We ran r2SCAN meta-GGA on sulfur substituted for nickel at the (101) twin boundary in MnP-structured NiSi (substituting on the most open Ni site, one solute atom per 1.01 nm²) (remark: not checked against measurements; the solute relaxes over 1 Å off that site) and found that its impurity segregation energy with respect to a substitutional lattice site in bulk NiSi (negative if bound) is -1.81 eV.